Computed values

Calculations on KTiO₃ [C2/m] (fixed KHfO₃ cell) with PBEsol yield a frequency of the lowest Γ-point optical mode (negative values denote imaginary frequencies) of -133.1 cm⁻¹. With Stillinger-Weber (force field), we obtain for Cd₃ZnSe₃Te [Pm] a frequency of the lowest Γ-point optical mode (negative values denote imaginary frequencies) of 70.00 cm⁻¹. Calculations on Ta5Rh [C2/m] with HSE06 yield a frequency of the lowest Γ-point optical mode (negative values denote imaginary frequencies) of 114.4 cm⁻¹. Calculations on InGa₃AsSb₃ [Cm] with r²SCAN yield a frequency of the lowest Γ-point optical mode (negative values denote imaginary frequencies) of 35.53 cm⁻¹. Calculations on LaNiGa [C2/m] with SevenNet-l3i5 (machine-learned potential) yield a frequency of the lowest Γ-point optical mode (negative values denote imaginary frequencies) of 57.43 cm⁻¹. With HSE06, we obtain for scandium sesquioxide [P6₃/mmc] (fixed In₂O₃ cell) (remark: doubtful: two programs disagree under PBEsol) a frequency of the lowest Γ-point optical mode (negative values denote imaginary frequencies) of 57.34 cm⁻¹. With PBEsol, we obtain for Ba4AsP11 [P1] a frequency of the lowest Γ-point optical mode (negative values denote imaginary frequencies) of 53.08 cm⁻¹. With r²SCAN, we obtain for Cs₂BaCd₂Se₄ [C2/m] (uniaxial strain ∥ [100]: +1.2%) a frequency of the lowest Γ-point optical mode (negative values denote imaginary frequencies) of 34.88 cm⁻¹, a mean clamped-ion dielectric constant of 4.506 and a static refractive index n(0) averaged over directions of 2.123. Calculations on BeMgGe2As4 [I-42m] with PET-OMat-S (machine-learned potential) yield a frequency of the lowest Γ-point optical mode (negative values denote imaginary frequencies) of 84.95 cm⁻¹. With PET-OMAD-S+D3(BJ) (machine-learned potential), we obtain for KIBr2 [R-3m] a frequency of the lowest Γ-point optical mode (negative values denote imaginary frequencies) of 43.23 cm⁻¹. Calculations on PtAg3 [Pm-3m] (at 8 GPa) with r²SCAN yield a frequency of the lowest Γ-point optical mode (negative values denote imaginary frequencies) of 124.2 cm⁻¹. Calculations on CdZn₃S₃Se [Pmm2] with r2SCAN+D3(BJ) yield a frequency of the lowest Γ-point optical mode (negative values denote imaginary frequencies) of 54.21 cm⁻¹, a mean clamped-ion dielectric constant of 5.708 and a static refractive index n(0) averaged over directions of 2.389.